Calculated properties

Mn₂NiSbO₆ (P1, no. 1)
functional: r2SCAN+rVV10
max. atomic moment: 3.94 Bohr magnetons
magnetisation μ0M: 0.76 T
FM stabilisation energy against the most favourable competing order: -43 meV per magnetic atom

CoBiF₆ (P2/c, no. 13)
functional: r2SCAN+U
max. atomic moment: 3.10 Bohr magnetons
magnetisation μ0M: 0.00 T
FM stabilisation energy against the most favourable competing order: -14 meV per magnetic atom